Simulation summary

## diamond cubic Si (space group Fd-3m), interstitial F next to interstitial O, charge 0, spin 1/2, about Cs symmetry, nucleus: Si with 4 Si at 2.31 to 2.37 Å and 1 F at 2.49 Å, 2.33 Å from the atom with the most spin
r2SCAN on HSE06 geometries results
remark: this charge is never the stable one
∫(ρ↑ − ρ↓) dV over the atom's Voronoi cell: 0.027 electrons